Simulation summary

At the PBEsol + transition-state theory with r2SCAN vibrations level, Ni5Al3 (Cmmm, orthorhombic) (0.2 at.% excess Ni, with the a axis shorter than b) (remark: the same calculation in r2SCAN missed its lab check on diffusion in compounds; a lower path may exist) shows an Arrhenius activation energy of the b-axis net-transport diffusion coefficient (not the tracer one) of Ni at 300 °C of 2.57 eV, a lg D of Ni parallel to b at 100 °C, mass-transport diffusivity rather than tracer diffusivity, D in cm² s⁻¹ of -35.6, a lg D of Ni parallel to b at 300 °C, mass-transport diffusivity rather than tracer diffusivity, D in cm² s⁻¹ of -23.4 and a lg D of Ni parallel to b at 400 °C, mass-transport diffusivity rather than tracer diffusivity, D in cm² s⁻¹ of -20.1.